{"formula": "monoclinic HfO₂", "case": "oxygen-site fluorine neighboring hafnium-site niobium, charge -1, spin 1/2, on the O site with 3 Hf at a mean 2.08 Å, about C1 symmetry, nucleus: Hf with 7 O at 2.08 to 2.25 Å, 3.21 Å from the atom with the most spin", "xc": "HSE", "remark": "hardly checked against measurements for such a metal; this charge is never the stable one; the isotropic part lacks core polarization", "¹⁷⁷Hf Fermi contact hyperfine interaction [MHz]": 6.49, "¹⁷⁷Hf anisotropic hyperfine parameter b (A∥ = a + 2b) [MHz]": -2.38}